r²SCAN+D4 gives AsClF₄ (Cmcm) a magnetic moment of 0.00 μB per atom.
PBE gives GaLiF₄ (C222₁) a theoretical density of 1.90 g/cm³, an E_hull (compound itself excluded from the hull) of 39 meV/atom and a cohesive energy of the solid of 4.17 eV atom⁻¹.
r²SCAN+U gives sodium ferrate(V) (Pmn2₁) a volume of 14.3 Å^3/atom.
r2SCAN gives ordered Rb₀.₆Na₀.₄YO₂ (P1̄) a theoretical density of 4.67 g/cm³ and a cohesive energy of the solid of 5.62 eV atom⁻¹.